formula & space group & case & method & remark & result \\
\hline
TiZrZn2 & Fm-3m & - & PBEsol & doubtful: two programs disagree under PBEsol & bulk resistivity at room temperature 34 μΩ-cm \\
TiMo & Cmmm & - & r2SCAN & - & V/N 16 Å³/atom \\
CoPd2In2 & P3m1 & - & HSE06 & - & net spin moment 0.4 Bohr magnetons per atom \\
InAl3N4 & P3m1 & at 8 GPa & r2SCAN & - & V/N 11 Å³/atom \\
MgYCuZn & F-43m & - & PBEsol & - & lowest zone-center optical phonon frequency (negative if imaginary) 100.7 1/cm \\
AgGa3As2S2 & P-4m2 & on the lattice of AgGa3As2Se2 & HSE06 & - & mean nearest-neighbor separation 2.461 angstrom; mean bond length between the S site and its 4 nearest neighbours 2.531 angstrom \\
Ga2AlN3 & I-4m2 & at 7.5 GPa & G0W0+BSE & - & refractive index n at 589 nm with electron-hole interaction 2.241 \\
KMg4SbBi2 & P4/mmm & - & HSE06 & without LO-TO splitting & top zone-centre optical mode 269 1/cm \\
Sc3Co2Ga & P4/mmm & -3.6% uniaxial strain along [001] & PET-OMat-S (machine-learned potential) & without LO-TO splitting & top zone-centre optical mode 305 1/cm \\
MgCdGe2P4 & I-4 & - & GLLB-SC & - & directionally averaged hole effective mass (harmonic mean) 0.324 m_0 \\
InAlB2P4 & Pmm2 & - & LDA & - & S-wave velocity of the polycrystalline material 4.282 km s⁻¹; ΘD (elastic) 559.0 K \\
Sc2CdGa & Fm-3m & on the lattice of Sc2ZnGa & OFR2 & - & calculated energy gap 0.0 eV \\
Li5NI2 & Immm & - & AK13 & - & me* 0.56 m_0 \\
Tl2Ga2S3Te & P3m1 & at 2 GPa & MACE-MPA-0+D3(BJ) (machine-learned potential) & - & lowest zone-center optical phonon frequency (negative if imaginary) 16.47 1/cm \\
Hf3S3SeTe2 & P31m & - & optB88-vdW & - & Hill shear modulus 22.27 GPa; Young's modulus (Voigt–Reuss–Hill average) 54.95 GPa; c11 114.6 GPa; c12 24.08 GPa; c13 10.65 GPa \\
Y2In & P63/mmc & +2.4% uniaxial strain along [1-100], other dimensions held & PBEsol & - & lowest zone-center optical phonon frequency (negative if imaginary) 64.09 1/cm \\